Simulation summary

Crystal  Space group  System  Method  R(589 nm) [%]  Real part of the complex refractive index at 589 nm  Optical extinction coefficient at a wavelength of 589 nm  Real part of the complex refractive index at 193 nm  Optical extinction coefficient at a wavelength of 193 nm
TiRuIr2Si5  P3m1  in the TiRuNi2Si5 lattice  r²SCAN  45.94  2.431  2.493  2.665  2.017
sulfur trioxide  P6322  -  PBEsol  26.41  2.938  0.680  2.378  0.887
VNi2Si  P21/m  under 15 GPa  r²SCAN  57.17  3.634  3.530  1.829  1.990
BaLaTi2N5  P4/mmm  -  r²SCAN  21.40  2.551  0.611  1.977  1.263